DFT results

formula, space group, case, theory, remark, E_form [eV]
C6 Nb1 Ta3 V2, "P4mm, #99", "neutral vanadium vacancy (site 2 of 2), 48-atom cell, μi = μi(pure element)", SCAN+rVV10, doubtful: it includes the strain energy of another functional's geometry, 4.08
Ni2 Pt1 Zn3 Zr3, "P31m, #157", "neutral nickel on the zirconium site, 27-atom cell, μi = μi(pure element)", HSE06 hybrid DFT, doubtful: it includes the strain energy of another functional's geometry, 2.26